First-principles data

[r2SCAN+rVV10] bare (2×1) surface of three epitaxial Ge layers on Si(001), reaction Si2H6(g) → Si2H5* + H* (dissociative adsorption) at the two atoms of one dimer (bare Ge and bare Ge), 2.36 nm² cell (remark: this method missed its lab check on barriers): energy barrier measured from the adsorbed state = 0.54 eV, relative energy of the transition state (zero = separated reactants) = -0.01 eV, activation energy of the reverse reaction = 1.75 eV, overall barrier height, largest energy difference between any state and a later, higher one = 0.54 eV